Cu2Gd [Imma, #74] by r2SCAN → bulk modulus 84 GPa
FeLa2LiO6 [R-3, #148] by r2SCAN → largest atomic moment 2.37 μB, magnetisation 0.00 T, lead of parallel spins over the best other order -12 meV per magnetic atom
RhCo2Se4 [Imma, #74] by r²SCAN+rVV10 → calculated least direct gap 0.40 eV
NaNb2O4 [Pnnm] by r²SCAN+rVV10 → energy of formation -2.59 eV per atom